At the r²SCAN on HSE06 geometries level, a C-for-B substitution in h-boron nitride (at the measured lattice, charge 0, spin 1/2, about C3v symmetry, nucleus: B with 3 N at 1.44 to 1.45 Å, 4.33 Å from the atom with the most spin, mean of 3 alike) (remark: in a test radical the isotropic part was over 25% off the all-electron value) shows an isotropic component of the boron-11 hyperfine interaction of 1.21 MHz and a ¹¹B anisotropic hyperfine constant b (A∥ = a + 2b) of -0.39 MHz.
At the PBEsol on HSE06 geometries level, B on C's site in 4H-SiC [P63mc] (4H polytype, charge +1, spin 1, on the quasi-cubic site of C, about Cs symmetry, nucleus: B with 4 Si at 1.93 to 2.01 Å, part of the defect and with the most spin) (remark: the ground state is unsure) shows an isotropic component of the boron-11 hyperfine interaction of 6.53 MHz, a ¹¹B anisotropic hyperfine constant b (A∥ = a + 2b) of -7.20 MHz, a ¹¹B nuclear quadrupole coupling eQV_zz/h of -1.33 MHz and an integrated spin magnetization in the atom's Voronoi volume of 0.411 electrons.
At the DD-PBE0 on HSE06 geometries level, an As-for-Si substitution neighboring a B-for-Si substitution in α-quartz silicon dioxide (charge +1, spin 1/2, about C1 symmetry, nucleus: B with 4 O at 1.38 to 1.51 Å, part of the defect, 1.49 Å from the atom with the most spin) (remark: HSE06, which gave the structure, may spread the hole too far) shows an isotropic component of the boron-11 hyperfine interaction of -24.9 MHz, a ¹¹B anisotropic hyperfine constant b (A∥ = a + 2b) of -2.60 MHz, a ¹¹B nuclear quadrupole coupling eQV_zz/h of -1.25 MHz and an integrated spin magnetization in the atom's Voronoi volume of -0.022 electrons.